p(2×2)-O/Ir(111) (0.25 ML, fcc hollow), C atom (bonded to 3 H and C; one of 3 alike) of intact adsorbed dicobalt hexacarbonyl tert-butylacetylene, θ = 0.98 nm⁻² by r2SCAN on r2SCAN+rVV10 geometries (remark: at best metastable, as a reacted form is lower) => Bader charge of C (ground state) 0.01 e, Bader charge of C (with the core hole, counting its charge) -1.10 e, adsorbate's gain of Bader electrons with the core hole (which overstates the charge transfer) 0.53, range of the initial-state C 1s shifts over the like atoms (highest less lowest) 0.23 eV